AM05 gives W2Ta (space group Fd-3m, no. 227) a DOS near E_F (about ±0.4 eV) of 0.911 states/eV per atom.
r²SCAN gives Ni3Ru2Ca (space group P6/mmm, no. 191) a magnetization M of 0.85 μB/atom.
PBEsol predicts that MoNbCN (space group P-3m1, no. 164) (2 + 2 superlattice) has a formation energy from the elements of -0.55 eV per atom.
PBEsol predicts that ZnMnSr2O2SeS (space group P3m1, no. 156) (2 + 2 superlattice) has a magnetization M of 0.62 μB/atom.